First-principles data

Task: estimate the PBE+D3 result for the (100) surface of Ga4AlPAs4 (I-4m2) (8.0 Å film).
Answer: surface formation energy 0.84 J m⁻²

Task: estimate the PET-OMat-S (machine-learned potential) result for a substitutional antimony impurity at the sulfur site (SbS) (site 1 of 4) in Mo3NbS8 (Pmm2, no. 25) (on 1 of 16 sublattice sites) (remark: doubtful: it includes the strain energy of another functional's geometry).
Answer: substitution energy E_sub 2.03 eV

Q: What does PBE+SOC give for a (101) film of NiRu (thickness ≈ 8 Å, indexed as {111} in the underlying cubic cell)?
A: The theoretical band-gap energy is 0.00 eV.

Q: What does GGA-PBEsol give for the (010) surface of TiTa2NbO8 (Imm2) (3.4 Å film)?
A: The surface formation energy is 1.13 J m⁻².

Task: estimate the PET-MAD-S 1.6 (machine-learned potential) result for Cd3TeSe2 (Cm, no. 8).
Answer: atomic volume 30.9 Å3/atom

Q: What does LDA give for VNbTiHfO8 (Pm, no. 6) (remark: doubtful: it includes the strain energy of another functional's geometry)?
A: The formation enthalpy is -3.38 eV atom⁻¹.

Task: estimate the LDA result for a neutral Te vacancy (site 2 of 3) in Mo2SeTe3 (P3m1) (24-atom cell, from the pure elements) (remark: doubtful: it includes the strain energy of another functional's geometry).
Answer: ΔE_f 3.13 eV

Q: What does r²SCAN give for a neutral interstitial oxygen atom (O_i) in Ge3Si2C (P3m1, no. 156) (24-atom cell, chemical potentials of the pure elements)?
A: The ΔE_f is -3.51 eV.

Q: What does r²SCAN give for the (010) face of MoW2Ge2Si4 (C2/m, no. 12) (6.9 Å thick)?
A: The surface formation energy is 2.18 J m⁻².

Task: estimate the GGA-PBEsol result for the (111) face of L12 LiAu3 (9.2 Å thick).
Answer: work function Φ 4.72 eV

Q: What does GGA-PBE give for the (001) face of Co3Fe (P2/m, no. 10) (8.1 Å thick)?
A: The near-Fermi-level density of states (DOS, window half-width ≈ 0.2 eV) is 1.066 states/eV per atom, the spin polarization near E_F is -66.13 % and the highest spin magnetic moment among all atomic sites is 2.679 μ_B.

Q: What does PBE+D3(BJ) give for a neutral vacancy on the niobium sublattice (VNb) in NbAs2 (I4/mmm, no. 139) (27-site supercell)?
A: The near-Fermi-level density of states (DOS, window half-width ≈ 0.4 eV) is 0.445 states/eV per atom.

Task: estimate the LDA result for Al5PAs3Sb (R3m).
Answer: compression modulus 72 GPa

Q: What does GGA-PBEsol give for the (10-10) face of MnHfGe (P-62m, no. 189) (5.7 Å thick)?
A: The near-Fermi-level density of states (DOS, window half-width ≈ 0.2 eV) is 0.922 states/eV per atom, the spin polarization near E_F is -39.61 % and the highest spin magnetic moment among all atomic sites is 2.769 μ_B.

Q: What does vdW-DF give for the (001) surface of ZnWO4 (P2/c) (5.0 Å film)?
A: The surface formation energy is 0.64 J m⁻².

Task: estimate the GGA-PBE result for C substituting for N (site 3 of 6) in InGa4YN6 (P3m1) (1 in 18) (remark: doubtful: it includes the strain energy of another functional's geometry).
Answer: substitution energy E_sub 2.92 eV